Simulation summary

formula & symmetry & method & result & measured \\
\hline
AgF & P6_3/mmc & HSE06 & theoretical least direct gap 2.07 eV & AgF (Fm-3m): smallest direct gap 4.63 eV (single crystal, direct transition at zone centre) \\
NiPdP4 & P2/c & HSE06 & theoretical least direct gap 0.87 eV; theoretical band gap with spin-orbit coupling 0.56 eV & - \\
ThHf5N8 & P4_332 & HSE06 & theoretical least direct gap 1.99 eV; theoretical band gap with spin-orbit coupling 1.92 eV & - \\
ordered Hg0.25Cd0.75O & Pmn2_1 & HSE06 & theoretical least direct gap 0.60 eV; theoretical band gap with spin-orbit coupling 0.55 eV & - \\
Mg3AsN & I4/mcm & HSE06 & theoretical least direct gap 2.24 eV; theoretical band gap with spin-orbit coupling 2.17 eV & - \\
K2LiVO4 & Cmc21 & r²SCAN & theoretical least direct gap 4.38 eV & - \\
Y4Si2O7S3 & I4_1/amd & HSE06 & theoretical least direct gap 3.53 eV; theoretical band gap with spin-orbit coupling 3.53 eV & band gap 3.6 eV (approximate) \\
Mg2OSe & Pmmn & HSE06 & theoretical least direct gap 3.62 eV; theoretical band gap with spin-orbit coupling 3.55 eV & - \\
SnO2 & Pbcn & HSE06 & theoretical least direct gap 3.16 eV; theoretical band gap with spin-orbit coupling 3.16 eV; density 7.01 g/cm³; energy above competing phases 17 meV/atom & SnO2 (P42/mnm): band gap 3.6 eV (n-type), density 7 g/cm³ (288 to 298 K); SnO2 (rutile, P42/mnm): band gap 3.5 eV \\
BeSiAs2 & P2_1 & HSE06 & theoretical least direct gap 1.39 eV; theoretical band gap with spin-orbit coupling 1.29 eV; density 4.12 g/cm³; energy above competing phases 13 meV/atom & - \\
Sn3(BO3)4 & R-3 & HSE06 & theoretical least direct gap 3.64 eV; theoretical band gap with spin-orbit coupling 3.23 eV & - \\
Sr4AcAsSe4 & P4/nmm & HSE06 & theoretical least direct gap 0.69 eV; theoretical band gap with spin-orbit coupling 0.49 eV & - \\